Formula  Case  Functional  Remark  Core-level O 1s binding energy (from the vacuum level of the adsorbate-free surface, calibrated to one measured line) [eV]  Core-level O 1s binding-energy shift (relative to the substrate's own line) [eV]
a-SiO₂ (4.1 OH/nm²)  surface O atom (bonded to Si, and to Hf of the adsorbate; 0.5 Å below the adsorbate-free surface's top heavy atom; one of 2 alike) beside the adsorbed product of the step O-H* + O-HfI3* → (O)2HfI2* + HI (earlier: HfI4 binds at O-H and loses I as HI), adsorbed at a surface density of 0.69 × 10¹⁴ per cm²  PBEsol ΔSCF on r2SCAN+rVV10 geometries  its lab check passed, but had no case like this; one small patch, and a learned potential made the glass; the surface is metastable, as it has a lower form; the product may have lower forms  537.48  -0.68